Computed values

WF4 (space group Fmmm) by r2SCAN+U+rVV10 -> total magnetic moment per atom 0.00 Bohr magnetons per atom
MnC6S (space group Amm2) by r2SCAN+rVV10 -> E_form -0.15 eV per atom
ZrTaCo2H6 (space group Amm2) by DFT (r2SCAN) -> total magnetic moment per atom 0.00 Bohr magnetons per atom
TlCl (space group P4/nmm) by r2SCAN+rVV10 -> crystallographic density Dx 6.36 g cm⁻³, E_coh 3.01 eV per atom [expt.: TlCl (Pm-3m): density = 7 g/cm³ (288 to 298 K), cohesive energy = 121.7 kcal/mol]